Computed values

PdTe2 (P-3m1), at 2 GPa by r2SCAN -> wavenumber of the lowest-lying optical phonon at the Brillouin zone centre (negative if imaginary) 73.00 cm-1
SiGe (P-3m1) by PBEsol -> wavenumber of the lowest-lying optical phonon at the Brillouin zone centre (negative if imaginary) 52.69 cm-1
tetragonal Zr2Cu (No. 139) by EAM (force field) (remark: doubtful: it relaxed to a cell whose proportions differ from the given one's by over 8%) -> wavenumber of the lowest-lying optical phonon at the Brillouin zone centre (negative if imaginary) 152.4 cm-1
half-Heusler CuMgSb (No. 216), -0.75% biaxial strain in the (001) plane by AM05 -> wavenumber of the lowest-lying optical phonon at the Brillouin zone centre (negative if imaginary) 171.3 cm-1
WSi3C4 (P3m1) by r2SCAN -> wavenumber of the lowest-lying optical phonon at the Brillouin zone centre (negative if imaginary) 62.18 cm-1
C15 Al2Sc by WC -> wavenumber of the lowest-lying optical phonon at the Brillouin zone centre (negative if imaginary) 158.6 cm-1
tungsten(IV) sulfide (WS2), freestanding sheet by PBE -> wavenumber of the lowest-lying optical phonon at the Brillouin zone centre (negative if imaginary) 288.4 cm-1
half-Heusler lanthanum platinum bismuthide (No. 216) by RPBE -> wavenumber of the lowest-lying optical phonon at the Brillouin zone centre (negative if imaginary) 75.65 cm-1
hexagonal ordered CuS0.5Se0.5 (No. 187) by MACE-MPA-0 (machine-learned potential) -> wavenumber of the lowest-lying optical phonon at the Brillouin zone centre (negative if imaginary) 74.70 cm-1
α-lanthanum metal by PBEsol -> wavenumber of the lowest-lying optical phonon at the Brillouin zone centre (negative if imaginary) 31.44 cm-1
orthorhombic barium dibromide, at 4 GPa by PBEsol -> wavenumber of the lowest-lying optical phonon at the Brillouin zone centre (negative if imaginary) 43.54 cm-1, mean clamped-ion dielectric constant 4.170, long-wavelength index of refraction (isotropic average) 2.042; vs expt.: BaBr2 (Pnma) at ambient pressure: refractive index = 1.75 (at 589 nm, 298 K)
rhombohedral In5Sb3Bi2 (No. 160) by PET-OMat-S (machine-learned potential) -> wavenumber of the lowest-lying optical phonon at the Brillouin zone centre (negative if imaginary) 12.96 cm-1
2H-PbI2 (P-3m1), +1.5% biaxial strain in the (0001) plane by rev-vdW-DF2 -> wavenumber of the lowest-lying optical phonon at the Brillouin zone centre (negative if imaginary) 56.66 cm-1
trigonal ordered Hf0.6Zr0.4Se2 (No. 164), -0.5% biaxial strain in the (0001) plane by PBE+D3(BJ) -> wavenumber of the lowest-lying optical phonon at the Brillouin zone centre (negative if imaginary) 14.52 cm-1
cubic bismuth scandium oxide (BiScO3) (No. 221), at 5 GPa by r2SCAN -> wavenumber of the lowest-lying optical phonon at the Brillouin zone centre (negative if imaginary) -242.5 cm-1, mean clamped-ion dielectric constant 9.193, long-wavelength index of refraction (isotropic average) 3.032, birefringence n_∥ − n_⊥ relative to the optic axis 0.000
Al2Cu (P-3m1) by EAM (force field) (remark: doubtful: it relaxed to a cell whose proportions differ from the given one's by over 8%) -> wavenumber of the lowest-lying optical phonon at the Brillouin zone centre (negative if imaginary) 104.0 cm-1
Hg2SSe (P3m1), -2.25% biaxial strain in the (0001) plane by Stillinger-Weber (force field) -> wavenumber of the lowest-lying optical phonon at the Brillouin zone centre (negative if imaginary) 49.77 cm-1
trigonal lutetium(III) fluoride (LuF3) (No. 164), -3.6% uniaxial strain along [0001] by PBE (remark: doubtful) -> wavenumber of the lowest-lying optical phonon at the Brillouin zone centre (negative if imaginary) 71.67 cm-1
monoclinic HfSi3C2Ge2 (No. 6) by PET-OMat-S (machine-learned potential) -> wavenumber of the lowest-lying optical phonon at the Brillouin zone centre (negative if imaginary) 53.31 cm-1
orthorhombic ReW (No. 65), +1% biaxial strain in the (100) plane by EAM (force field) -> wavenumber of the lowest-lying optical phonon at the Brillouin zone centre (negative if imaginary) 101.1 cm-1
orthorhombic AlCuRe2 (No. 47) by MACE-MPA-0 (machine-learned potential) -> wavenumber of the lowest-lying optical phonon at the Brillouin zone centre (negative if imaginary) -68.42 cm-1
tetragonal SnMg2PCl3 (No. 123) by SevenNet-l3i5 (machine-learned potential) -> wavenumber of the lowest-lying optical phonon at the Brillouin zone centre (negative if imaginary) 50.19 cm-1
rhombohedral ordered Sn0.1Si0.4Ge0.5 (No. 160) by GFN1-xTB (tight binding) -> wavenumber of the lowest-lying optical phonon at the Brillouin zone centre (negative if imaginary) 32.37 cm-1
HfTa (P4/mmm) by SCAN -> wavenumber of the lowest-lying optical phonon at the Brillouin zone centre (negative if imaginary) 35.30 cm-1